First-principles data

When tetragonal LiV₃Co₄Sb₄ (space group I-42m, tetragonal) is calculated with DFT (r2SCAN), the magnetization M is 0.00 μB per atom. When cubic MnRhPtCu (space group F-43m, cubic) is calculated with DFT (r2SCAN), the absolute value of the spin moment μS at the Mn site (SOC included) is 3.81 Bohr magnetons. When tetragonal SrAl₂Sn₂ (space group I4/mmm, tetragonal) is calculated with DFT (r2SCAN), the average Bader volume of Sr is 21.4 Å3, the average Bader volume of Al is 19.3 Å3 and the average Bader volume of Sn is 36.1 Å3. We ran DFT (r2SCAN) on monoclinic Sc₆As₃P₂Te (space group C2/m, monoclinic) and found that its P-site Vzz is -0.34 ×10²¹ V/m², its η of the EFG at P is 0.39, its Te-site Vzz is 1.54 ×10²¹ V/m² and its η of the EFG at Te is 0.29. We ran DFT (r2SCAN) on monoclinic LaAg₃In₂ (space group C2/m, monoclinic) and found that its ε″ (interband, 0.5 eV) is 68, its ε″ (interband, 0.75 eV) is 55, its ε″ (interband, 1 eV) is 45, its ε″ (interband, 1.25 eV) is 35, its ε″ (interband, 1.5 eV) is 32 and its ε″ (interband, 2 eV) is 21. When CaMgNp2O8 (space group Cmmm) is calculated with r²SCAN+U, the nearest-neighbour Np–O distance is 1.92 Å, the nearest-neighbour Mg–O distance is 2.14 Å and the nearest-neighbour Ca–O distance is 2.25 Å. We ran r²SCAN+rVV10 on La4Bi2AsP (space group P2/m) and found that its nearest-neighbour La–P distance is 3.08 Å, its nearest-neighbour La–As distance is 3.10 Å and its nearest-neighbour La–Bi distance is 3.27 Å. We ran r²SCAN shifted to the HSE06 gap on monoclinic Na₃NpO₄(O₂) (space group P2₁/c, monoclinic) and found that its static index of refraction (electronic only) is 1.88, its electronic dielectric constant is 3.53, its RI at 589 nm is 1.96, its long-wavelength birefringence is 0.063, its optical birefringence at 589 nm is 0.077 and its direct optical absorption onset E_onset at 1 μm⁻¹ is 2.66 eV. We ran hybrid DFT (HSE06) on monoclinic TlFeF₄ (space group C2/c, monoclinic) and found that its calculated smallest direct gap is 3.65 eV and its calculated energy gap including spin-orbit interaction is 3.63 eV. We ran DFT (r2SCAN) on orthorhombic Co₃PdGa₄ (space group Pmmm, orthorhombic) and found that its shear modulus G is 70.9 GPa, its Young's modulus is 187 GPa, its Poisson's ratio (μ) is 0.32, its density ρ is 9.32 g/cm³, its bulk modulus −V(∂P/∂V) is 170 GPa and its AU is 0.73. When AlVO3 (space group P21/m) is calculated with hybrid DFT (HSE06), the calculated Eg is 3.51 eV. We ran GW (G₀W₀@r²SCAN) on distorted infinite-layer CaFeO₂ and found that its calculated smallest direct gap is 2.28 eV, its calculated energy gap including spin-orbit interaction is 2.16 eV, its Z_VBM is 0.65 and its Z(CBM) is 0.72. We ran r²SCAN+U shifted to the HSE06 gap on RbCeSn2Br8 (space group P-1) and found that its static index of refraction (electronic only) is 1.84, its electronic dielectric constant is 3.39, its RI at 589 nm is 1.89, its long-wavelength birefringence is 0.072, its optical birefringence at 589 nm is 0.084 and its Abbe number is 25. When CaNi3Ga2 (space group P6/mmm) is calculated with DFT (r2SCAN), the B0 is 121 GPa. We ran r²SCAN+rVV10 shifted to the HSE06 gap on monoclinic CsInTe₂ (space group C2/c, monoclinic) and found that its refractive index n for 589 nm light polarised normal to (001) is 2.56, its refractive index along the a axis at 589 nm is 2.70 and its real part of the refractive index for E ∥ b at 589 nm is 2.70. We ran DFT (r2SCAN) on orthorhombic TaNbV₂Ni₂ (space group Amm2, orthorhombic) and found that its width of the hyperbolic region is 0.00 eV and its interband ε2 averaged over 800–2500 nm is 65. We ran DFT (r2SCAN) on tetragonal Y₂Rh₃IrP₄ (space group P-4m2, tetragonal) and found that its σ_abs/V for a small spherical nanoparticle in water at λ = 400–700 nm is 14 μm²/μm³ and its σ_abs/V for a small spherical nanoparticle in water at λ = 700–1350 nm is 6.0 μm²/μm³. When trigonal LiBaScCl₆ (space group P-31c, trigonal) is calculated with r²SCAN+rVV10, the electron density-of-states effective mass is 22 m0, the effective conduction band density of states (300 K) is 2.6e+21 cm⁻³, the energy difference between the first and second conduction bands is 0.00 eV, the mh is 9.0 m0, the density of states effective mass of holes is 18 m0 and the effective density of states for holes at T = 300 K is 2e+21 cm⁻³. When tetragonal NdFe₄B₄ (space group P4₂/n, tetragonal) is calculated with DFT (r2SCAN), the average Bader volume of Nd is 17.4 Å3, the average Bader volume of Fe is 10.4 Å3 and the average Bader volume of B is 9.7 Å3. When rhombohedral Tl₄Ho₃PuS₈ (space group R-3m, rhombohedral) is calculated with r²SCAN+rVV10, the electron effective mass in the ab plane is 7.6 m0. We ran DFT (r2SCAN) on tetragonal VFeCo₂ (space group P4/mmm, tetragonal) and found that its color coordinate L* is 84, its a* is -2, its CIELAB b* is 5 and its colour coordinate C* (CIELAB) is 5. We ran DFT (r2SCAN) on trigonal U₂N₃ (space group P-3m1, trigonal) and found that its resistivity × MFP, worst axis is 60.5 ×10⁻¹⁶ Ω m² and its transport spin polarization Pt is 100 %. We ran r²SCAN+rVV10 on hexagonal CsSb₄O₆I (space group P6/mmm, hexagonal) and found that its average electron effective mass is 0.66 m0. When orthorhombic BaLaPt₁₀ (space group Pmmm, orthorhombic) is calculated with DFT (r2SCAN), the average net Bader charge per Ba atom is 1.36 e, the average net Bader charge per La atom is 1.81 e and the average net Bader charge per Pt atom is -0.32 e. When monoclinic C₁₄H₁₀CdN₂O₅ (space group P2/c, monoclinic) is calculated with r²SCAN+rVV10, the nearest-neighbour H–O distance is 0.98 Å, the nearest-neighbour H–C distance is 1.08 Å, the nearest-neighbour C–O distance is 1.26 Å, the closest N–N contact distance is 1.26 Å, the closest C–C contact distance is 1.38 Å and the nearest-neighbour Cd–O distance is 2.22 Å. When ScPt2Zn2Ga2 (space group R-3m) is calculated with DFT (r2SCAN), the Sc 3d orbital occupancy per atom is 2.1, the band center ε_3d − EF of occupied Sc states is -2.47 eV, the Pt 5d orbital occupancy per atom is 9.1, the band center ε_5d − EF of occupied Pt states is -3.85 eV, the Zn 3d orbital occupancy per atom is 9.9 and the band center ε_3d − EF of occupied Zn states is -7.49 eV. We ran DFT (r2SCAN) on tetragonal Tb₂Mn₃Si₅ (space group P4/mnc, tetragonal) and found that its C11 is 235 GPa, its C12 is 35.5 GPa, its C13 is 48.5 GPa, its C33 is 219 GPa, its C44 is 86.9 GPa and its C66 is 94.8 GPa. When tetragonal TbRu₂Ge₂ (space group I4/mmm, tetragonal) is calculated with DFT (r2SCAN), the nearest-neighbour Ru–Ge distance is 2.42 Å and the nearest-neighbour Tb–Ru distance is 3.24 Å. When rhombohedral Sn₂AsP (space group R-3m, rhombohedral) is calculated with hybrid DFT (HSE06), the calculated energy gap including spin-orbit interaction is 0.00 eV. We ran DFT (r2SCAN) on monoclinic Tm₂CoGe₂ (space group C2/m, monoclinic) and found that its N_5d(EF) of Tm in states/(eV·Tm atom) is 0.44, its N_3d(EF) of Co in states/(eV·Co atom) is 0.88, its N_4s(EF) of Ge in states/(eV·Ge atom) is 0.012 and its N_4p(EF) of Ge in states/(eV·Ge atom) is 0.19. When La3RhSi2 (space group Pnma) is calculated with DFT (r2SCAN), the density of states at the Fermi level is 0.22 per eV per atom. When Rb2MgAt4 (space group I4/mmm) is calculated with r²SCAN+rVV10, the electron density-of-states effective mass is 0.30 m0, the effective conduction band density of states (300 K) is 4.2e+18 cm⁻³, the energy difference between the first and second conduction bands is 1.18 eV, the mh is 1.4 m0, the density of states effective mass of holes is 2.9 m0 and the effective density of states for holes at T = 300 K is 1.2e+20 cm⁻³.